DFT results

When Mg$_6$S$_4$SeTe (Cm, #8) is calculated with DFT (r2SCAN), the average Mg-site bond length (4 nearest neighbors) is 2.533 angstrom.

When CoAg$_3$C$_6$N$_6$ (P$\bar{3}$1m, #162) is calculated with DFT (r2SCAN) (remark: doubtful: two programs disagree under PBEsol), the average volume per atom is 17.5 Å³/atom.

We ran hybrid DFT (HSE06) on Co$_2$Ag (I4/mcm, #140) and found that its calculated E$_{gap}$ is 0.00 eV.

When ErV$_2$ (P6/mmm, #191) is calculated with PBEsol+SOC (remark: doubtful), the mean density of states in a window of roughly ±0.2 eV centred on E$_F$ is 2.718 states/eV per atom.

When GeP$_2$ (Pa$\bar{3}$, #205) is calculated with HSEsol, the mean density of states in a window of roughly ±0.4 eV centred on E$_F$ is 0.184 states/eV per atom.

When beta-As2Te3 (R-3m) (+0.75% biaxial strain in the (0001) plane) is calculated with r²SCAN+D4, the calculated direct band gap is 0.257 eV. Experimentally, unstrained As2Te3 (C2/m) has a band gap of 1.0 eV (298 K).

When CsNa$_2$CdF$_5$ (Immm, #71) is calculated with DFT (PBEsol), the formation energy from the elements is -2.50 eV/atom.

When CaAuAl$_4$Ge$_2$ (R$\bar{3}$m, #166) is calculated with DFT (r2SCAN), the mean density of states in a window of roughly ±0.2 eV centred on E$_F$ is 0.158 states/eV per atom.